| formula | symmetry | method | result |
|---|---|---|---|
| Cd2P3Cl | C2/c | r2SCANh | computed smallest direct gap 2.45 eV; mass per unit volume 4.33 g/cm^3; E_compound − E_competing phases 2 meV per atom |
| barium lead iodide (Ba2PbI6) | P-3 | HSE06 | computed smallest direct gap 3.38 eV |
| barium palladium oxide (BaPd3O6) | C2/m | r2SCAN+rVV10 | computed smallest direct gap 0.52 eV |
| Cd2ICl3 | P-3m1 | HSEsol | computed smallest direct gap 4.06 eV; computed Eg^SOC 3.81 eV; mass per unit volume 4.27 g/cm^3; E_compound − E_competing phases 7 meV per atom |